{"compound": "Sc2Ga2Al3N7 (scandium gallium aluminum nitride)", "space_group": "Cm", "method": "DFT (PBEsol)", "remark": "doubtful", "m_e* [m₀]": 0.55}
{"compound": "YLuO3 (yttrium lutetium oxide)", "space_group": "P2_1/m", "method": "DFT (LDA)", "m_e* [m₀]": 0.84}
{"compound": "ordered W0.5Mo0.5S2", "space_group": "R3m", "system": "+3% uniaxial deformation along [11-20], cell otherwise fixed", "method": "vdW-DF-C09", "m_e* [m₀]": 0.64}
{"compound": "MgGeN2", "space_group": "R3m", "method": "DFT (LDA)", "m_e* [m₀]": 0.14}